Simulation summary

r2SCAN+rVV10 predicts that Cs2BaSrBr6 (space group P21/c) has an enthalpy of formation of -2.3 eV/atom.

r2SCAN meta-GGA gives NbNiPt2 (space group Pmmn) an enthalpy of formation of -0.7 eV/atom.

r2SCAN meta-GGA gives ScMg$_{12}$ (space group I4/mmm) an enthalpy of formation of 0.0 eV/atom.

r2SCAN meta-GGA predicts that MgGa$_{3}$Al$_{2}$ (space group Cmmm) has an enthalpy of formation of 0.0 eV/atom.

r2SCAN meta-GGA predicts that Y4AsS3 (space group I4/mmm) has an enthalpy of formation of -2.2 eV/atom.

r2SCAN+rVV10 gives K$_{2}$ScNpTe$_{4}$ (space group P2/m) an enthalpy of formation of -1.4 eV/atom.

r2SCAN+rVV10 predicts that AgInHfTe$_{3}$ (space group Cmcm) has an enthalpy of formation of -0.5 eV/atom.

r2SCAN meta-GGA gives MnCo6As4 (space group P-6m2) an enthalpy of formation of -0.1 eV/atom.

r2SCAN meta-GGA predicts that Ca$_{2}$Mg$_{2}$Ni$_{15}$ (space group R$\bar{3}$m) has an enthalpy of formation of -0.1 eV/atom.

r2SCAN+U predicts that CaAc$_{2}$CoO$_{6}$ (space group P2$_{1}$/c) has an enthalpy of formation of -2.9 eV/atom.

r2SCAN meta-GGA predicts that ScSbO$_{3}$ (space group C2/c) has an enthalpy of formation of -2.6 eV/atom.

r2SCAN+U gives LiPbCrO4 (space group Imma) an enthalpy of formation of -1.8 eV/atom.